First-principles data

Si(110) with adsorbed H covering the rest of the surface, band of the antisymmetric deformation of SiH3 bonded to Si (mixed with the antisymmetric deformation of SiH3 bonded to Ge; 2 modes per cell) at the reacting site after the step Si2H6(g) → SiH3* + SiH3* (at two bonded surface atoms (bare Si and bare Ge)), 1.3 nm² cell
functional: rev-vdW-DF2
remark: the product may have lower forms
intensity-weighted ⟨ν̃_harm⟩: 896 1/cm

clean Al(111) surface, band of the Al-Cl stretch of Cl bonded to Al and Mo (the higher in wavenumber of 2 such; 2 modes per cell) at the reacting site after the step MoCl4* → MoCl3* + Cl* (earlier: MoCl5 dissociates at its bond to Cl), 1.1 nm² cell
functional: rev-vdW-DF2
remark: such values missed their lab check in r2SCAN+rVV10; the product may have lower forms
intensity-weighted ⟨ν̃_harm⟩: 424 1/cm

α-cristobalite SiO2(101) with 4.9 single silanols per nm², band of the Si-O stretch of OH bonded to Si (mixed with the bend of OH bonded to Si; motion of the slab's own bonds; 6 modes per cell) at the reacting site before the step O-H* + SiMe2(NMe2)2 → O-SiMe(NMe2)2* + CH4, 1.6 nm² cell
functional: rev-vdW-DF2
remark: such values missed their lab check in r2SCAN+rVV10
intensity-weighted ⟨ν̃_harm⟩: 895 1/cm

amorphous Si3N4 with 4.3 NH2 and 4.3 NH per nm², band of the rock of NH2 bonded to Si (mixed with the motion of the slab's own bonds; Si-N stretch of NH2 bonded to Si; the lower in wavenumber of 2 such; 4 modes per cell) at the reacting site before the step N-H* + HfCl4 → N-HfCl3* + HCl, 1.2 nm² cell
functional: rev-vdW-DF2
remark: such values missed their lab check in r2SCAN+rVV10; one small patch, and a learned potential made the glass
intensity-weighted ⟨ν̃_harm⟩: 848 1/cm

OH/4H-SiC(0001) (1 ML, Si on-top sites), band of the bend of OH bonded to Mo and Si (the higher in wavenumber of 2 such; one mode per cell) at the reacting site after the step O-H* + MoO2Cl2 → O-MoO2Cl* + HCl, 1.0 nm² cell
functional: DFT (PBEsol)
remark: an idealized termination; the product may have lower forms
ν̃_harm: 1063 1/cm

clean Ir(111) surface, band of the antisymmetric C-H stretch of CH2 bonded to C and Ir (one mode per cell) at the reacting site before the step Et* + H* → C2H6 (earlier: C2H6 dissociates at a bond to H), 1.0 nm² cell
functional: r²SCAN+rVV10
remark: such values missed their lab check in r2SCAN+rVV10
ν̃_harm: 3073 1/cm
anharmonicity-corrected wavenumber (Morse model): 2937 1/cm
harmonic wavenumber after deuteration (H → D): 2278 1/cm

OH-terminated amorphous InGaZnO4 (6.9 OH nm⁻²), band of the bend of OH bonded to Ga and In (the higher in wavenumber of 2 such; one mode per cell) at the reacting site before the step O-SiH2(NHtBu)* + H2O → O-SiH2(OH)* + tBuNH2 (earlier: SiH2(NHtBu)2 binds at O-H and loses NHtBu as tBuNH2), 1.2 nm² cell
functional: r²SCAN+rVV10
remark: such values missed their lab check in r2SCAN+rVV10; one small patch, and a learned potential made the glass
ν̃_harm: 1148 1/cm
harmonic wavenumber after deuteration (H → D): 852 1/cm

hydroxyl-terminated monoclinic HfO2(-111) with 2.3 terminal and 2.3 bridged OH per nm², band of the antisymmetric Hf-O stretch of O bonded to two Hf (one mode per cell) at the reacting site before the step (O)2HfCl2* + H2O → (O)2HfCl(OH)* + HCl (earlier: HfCl4 binds at O-H and loses Cl as HCl, then the grafted group loses Cl as HCl to another O-H), 1.3 nm² cell
functional: DFT (PBEsol)
remark: such values missed their lab check in r2SCAN+rVV10
ν̃_harm: 756 1/cm